Be4TeSe3 (space group I-42m), N dopant on a Se site by a hydrogen-like model (on r²SCAN+rVV10's band mass) (remark: a hydrogen-like estimate) → N acceptor level above the valence band maximum 0.15 eV, deepest defect energy level (above the VBM or below the CBM, whichever is closer) 0.15 eV